Calculated properties

hexagonal CuNbPt (space group P-6m2) by MACE-MPA-0 (machine-learned potential) -> G_Hill 69.27 GPa, VRH-averaged elastic modulus E 188.4 GPa, elastic modulus C11 372.6 GPa, elastic modulus C12 198.1 GPa, elastic modulus C13 111.5 GPa, elastic modulus C33 426.5 GPa